Simulation summary

formula, symmetry, system, functional, result
hexagonal Tl₂Zr(BO₃)₂, P6₃, -, r2SCAN+rVV10, modulus of rigidity 21 GPa; Young's modulus 53 GPa
Sc2AsSe, P4/mmm, -, r2SCAN, modulus of rigidity 61 GPa; Young's modulus 149 GPa
Sc2TiCrC4, Immm, no spin, r2SCAN, modulus of rigidity 141 GPa; Young's modulus 345 GPa
TaW6Ge, I4/mcm, -, r2SCAN, modulus of rigidity 122 GPa; Young's modulus 318 GPa
tetragonal LiSrN, P4₂/mmc, -, r2SCAN, modulus of rigidity 29 GPa; Young's modulus 76 GPa
triclinic LiLaCu₂O₅, P1̄, -, r2SCAN+rVV10, modulus of rigidity 46 GPa; Young's modulus 121 GPa
Ti₃ZnC₂ MAX phase, -, -, r2SCAN, modulus of rigidity 100 GPa; Young's modulus 246 GPa
hexagonal Sc₃Ru₃SiAs₂, P6̄2m, -, r2SCAN, modulus of rigidity 96.5 GPa; Young's modulus 243 GPa
Eu3IBrF4, I4mm, -, r2SCAN+rVV10, modulus of rigidity 24 GPa; Young's modulus 61 GPa
L21 ScPt₂In, -, -, PBE, modulus of rigidity 26.1 GPa
Zr2NiIn8, P4/mmm, no spin, r2SCAN, modulus of rigidity 26 GPa; Young's modulus 72 GPa
tetragonal EuIr₃P, P4/nmm, -, r2SCAN, modulus of rigidity 81 GPa; Young's modulus 214 GPa
tetragonal GdFe₂B₂, I4/mmm, -, r2SCAN, modulus of rigidity 78.1 GPa; Young's modulus 197 GPa
hexagonal CrNbN₂, P6̄m2, no spin, PBE, modulus of rigidity 180 GPa; Young's modulus 453 GPa
tetragonal Na₄SiSe₄, P4̄2₁c, -, r2SCAN, modulus of rigidity 9 GPa; Young's modulus 24 GPa
NiRh3As2, P-4m2, -, PBE, modulus of rigidity 52 GPa; Young's modulus 143 GPa
monoclinic WReIrB₆, Cm, -, r2SCAN, modulus of rigidity 210.9 GPa; Young's modulus 517 GPa
hexagonal CsZnBi, P6₃/mmc, -, r2SCAN+rVV10, modulus of rigidity 15.5 GPa; Young's modulus 38.2 GPa
PrCo5P3, Cmcm, -, PBE, modulus of rigidity 97 GPa; Young's modulus 249 GPa
orthorhombic CsAuBiAs, C222₁, -, r2SCAN+rVV10, modulus of rigidity 9 GPa; Young's modulus 25 GPa
orthorhombic Ta₂C, Pnnm, no spin, PBE, modulus of rigidity 142 GPa; Young's modulus 361 GPa
orthorhombic La₄Au₃Zn₄Si₃, Amm2, -, r2SCAN, modulus of rigidity 38 GPa
cubic LiY₂Tl, Fm3̄m, -, r2SCAN, modulus of rigidity 30.6 GPa; Young's modulus 77 GPa
trigonal ZrMo₂O₈, P3̄m1, -, r2SCAN, modulus of rigidity 12 GPa; Young's modulus 32 GPa
ZrRe2, P63/mmc, -, PBE, modulus of rigidity 65.6 GPa; Young's modulus 181 GPa
CuAu-I-type MnPt, -, -, r2SCAN, modulus of rigidity 95 GPa; Young's modulus 243 GPa
cubic PaNS, P2₁3, no spin, r2SCAN+rVV10, modulus of rigidity 43.7 GPa; Young's modulus 118 GPa
hexagonal YBeSi, P6₃/mmc, -, r2SCAN, modulus of rigidity 89 GPa; Young's modulus 205 GPa
PbHg2Cl6, P-31m, -, r2SCAN+rVV10, modulus of rigidity 7 GPa; Young's modulus 19 GPa
Ni6GaGe2, P-62m, -, r2SCAN, modulus of rigidity 68.5 GPa; Young's modulus 183 GPa
orthorhombic CaAuIn, Pnma, -, r2SCAN, modulus of rigidity 24 GPa; Young's modulus 65 GPa
monoclinic Y₃Sc₂Al₅B₂₀, C2/m, -, r2SCAN, modulus of rigidity 158 GPa; Young's modulus 370 GPa